We ran TASK on kesterite Cu2ZnGeS4 (-3% uniaxial strain along [110]) and found that its median energy of the optical transitions is 6.103 eV.

When Cd3Zn3Se5Te (space group #156) is calculated with r2SCAN, the median energy of the optical transitions is 5.284 eV.